First-principles data

At the HSE level, K3H2F (space group Immm, No. 71) shows a wavenumber of the lowest-lying optical phonon at the Brillouin zone centre (negative if imaginary) of 90.88 cm⁻¹.